First-principles data

1. MnCo2Ge in Fm-3m, Cu substituting for Co, 1 in 16: r2SCAN meta-GGA lattice constant a 5.713 Å, mean distance from the doped site to its 8 nearest neighbours 2.529 Å, change in volume per atom 1.455 %